Within r²SCAN, Li₂PbGeS₃Se [No. 8] is found to have a calculated Eg (direct) of 2.553 eV.

The (010) face of OsBiSe [No. 14] (16.0 Å film) was studied in HSE06, where its calculated Eg (direct) equals 0.699 eV.